Simulation summary

1. Mn2Ba4O7 (Cmce): r²SCAN+U energy above hull 0.0 meV/atom, density 6.04 g/cm³
2. Ac3PmRb4O8 (R-3m): r2SCAN electron density of states mass 0.45 m_e, effective density of conduction states at 300 K 7.5e+18 per cm³, distance to the next conduction band 0.06 eV, hole mass 1.5 m_e, hole density of states mass 2.5 m_e, effective density of valence states at 300 K 1e+20 per cm³
3. Al2Au4Sr (I4/mmm): r2SCAN elastic constant (C11) 158 GPa, elastic constant (C12) 101 GPa, elastic constant (C13) 59.2 GPa, elastic constant (C33) 194 GPa, elastic constant (C44) 21.3 GPa, elastic constant (C66) 18.2 GPa
4. Zr6FeLaCsCl18 (P-31c): r²SCAN+rVV10 energy above hull 0.0 meV/atom, cohesive energy 4.75 eV/atom, density 3.45 g/cm³
5. C16H14N2O3S2 (P-1): r²SCAN+rVV10 volume 10.1 Å³/atom
6. TaAlMg2N4 (Pmn21): r2SCAN electron mass (along c) 0.86 m_e, electron mass (along a) 1.1 m_e, electron mass (along b) 1.3 m_e
7. CuCs3Br5 (Ibam): r²SCAN+rVV10 shifted to the HSE06 gap refractive index at 589 nm (along a) 1.53, refractive index at 589 nm (along b) 1.77, refractive index at 589 nm (along c) 1.69
8. Sn2CaP2 (R-3m): r²SCAN+rVV10 mean Bader charge (Ca) 1.43 e, mean Bader charge (Sn) 0.63 e, mean Bader charge (P) -1.35 e
9. SnIn2Pd2RhY3 (Amm2): r2SCAN electrons per atom (filled shells, Sn 5p) 2.8, band centre from the Fermi level (filled shells, Sn 5p) -2.81 eV
10. IrLiRb2H6 (P-3m1): HSE06 calculated least direct gap 4.82 eV, calculated band gap with spin-orbit coupling 4.41 eV, calculated least direct gap with spin-orbit coupling 4.52 eV
11. Cs2MoSCl5 (I4mm): r²SCAN+U+rVV10 energy of formation -1.55 eV/atom
12. CuRb3Se2 (R-3c): r²SCAN+rVV10 elastic constant (C11) 26.7 GPa, elastic constant (C12) 14.8 GPa, elastic constant (C13) 13.0 GPa, elastic constant (C33) 32.5 GPa, elastic constant (C44) 4.4 GPa, elastic constant (C14) -0.2 GPa